Computed values

1. 4H-SiC, (Be_Si + As_Si) complex, 4H polytype, charge 0, spin 1/2, on the hexagonal site of Si and the quasi-cubic site of Si, about C1 symmetry, nucleus: Be with 3 C at 1.81 to 1.84 Å, part of the defect, 2.26 Å from the atom with the most spin: HSE06 smallest-magnitude principal ⁹Be hyperfine value -0.12 MHz, intermediate-magnitude principal ⁹Be hyperfine value 4.50 MHz, largest-magnitude principal ⁹Be hyperfine value 4.65 MHz